Simulation summary

1. hexagonal Ru3Ir (P63/mmc, #194): r²SCAN volume per atom 13.7 Å^3/atom
2. trigonal ordered Ti0.5Zr0.5Se0.5Te1.5 (P3m1, #156): r2SCAN+rVV10 volume per atom 28.4 Å^3/atom
3. tetragonal YZrPb (P4/nmm, #129): HSE12s volume per atom 26.8 Å^3/atom
4. orthorhombic TaRuN2 (Pmm2, #25): optPBE-vdW volume per atom 11.3 Å^3/atom